First-principles data

NH3/TiN(100) adsorption system with a bare substrate, coverage 0.86 per nm², intact
functional: rev-vdW-DF2
length of the shortest adsorbate-to-surface N-Ti bond: 2.29 Å